Calculations on AlMeCl2 adsorbed on Si(100)-(2×1), with one Cl on each dimer atom (coverage 0.85 per nm², reacted: split into AlCl3 (with Cl from the surface, unbound) and CH3 (on Si), 1 Al-C bond opened) with r2SCAN+rVV10 (remark: not checked against measurements; counts from the monomer, though the vapour can be largely dimers; other products may be lower) yield a reactive adsorption energy from the gas (negative if exothermic) of -1.06 eV. With r2SCAN+rVV10, we obtain for SiHCl3 on clean Ge(100)-p(2×2) with buckled dimers (coverage 0.78 per nm², reacted: split into SiHCl2 (on Ge) and Cl (on Ge), 1 Si-Cl bond opened) (remark: this method missed its lab check; other products may be lower) a reactive adsorption energy from the gas (negative if exothermic) of -1.64 eV. Calculations on Si2Cl6 adsorbate on a bare β-Ga2O3(010) slab (coverage 0.73 per nm², reacted: split into Si2Cl4 (on O) and 2 × Cl (on Ga), 2 Si-Cl bonds opened) with HSE06-D3//r2SCAN+rVV10 (remark: not checked against measurements; the surface is metastable, as it has a lower form; other products may be lower) yield a reactive adsorption energy from the gas (negative if exothermic) of -5.65 eV. With rev-vdW-DF2, we obtain for Si2H6 adsorbed on the clean RuAl(110) surface (coverage 1.00 per nm², reacted: split into 2 × SiH (on Ru) and 4 × H (on Ru), 4 Si-H and 1 Si-Si bonds opened) (remark: the same calculation in r2SCAN+rVV10 missed its lab check) a reactive adsorption energy from the gas (negative if exothermic) of -6.16 eV.